Calculated properties

BaRhSiO6 (P312) / SevenNet-l3i5 (machine-learned potential) / bulk modulus 99 GPa
Ni2PdSn (Cmcm) / MACE-MPA-0 (machine-learned potential) / bulk modulus 149 GPa
NaPbTlBr6 (P312) / DFT (PBEsol) / bulk modulus 15 GPa
Sn3CGe2 (I-4m2) / DFT (PBEsol) / bulk modulus 67 GPa
Sr2CaRuS6 (I4/m) / SevenNet-0 (machine-learned potential) / bulk modulus 61 GPa
HfTi2Zn (P4/mmm) / PET-MAD-S 1.6 (machine-learned potential) (remark: doubtful: it relaxed to a cell whose proportions differ from the given one's by over 8%) / bulk modulus 99 GPa
CaRhAl5 (P4/mmm) / SevenNet-l3i5 (machine-learned potential) / bulk modulus 81 GPa
MgCd2Hg2S5 (R3m) / PET-OMat-S (machine-learned potential) / bulk modulus 52 GPa
TiPtS3Se (P3m1) / rVV10 / bulk modulus 45 GPa
Ni2CuAl (P4/mmm) / MACE-MPA-0 (machine-learned potential) / bulk modulus 171 GPa
HfZrCo4 (F-43m) / HSE06 hybrid DFT / bulk modulus 204 GPa
Ti3Ge (Pm-3m) / DFT (PBEsol) / bulk modulus 135 GPa
K2PdH6 (Fm-3m) / DFT (PBEsol) / bulk modulus 17 GPa
NbPtNi4 (F-43m) / HSE06 hybrid DFT / bulk modulus 250 GPa
Ti2Ni3Pd3 (C222) / DFT (PBEsol) (remark: doubtful: it relaxed to a cell whose proportions differ from the given one's by over 8%) / bulk modulus 206 GPa
K2AuCl4 (P4/mmm) / optB88-vdW / bulk modulus 17 GPa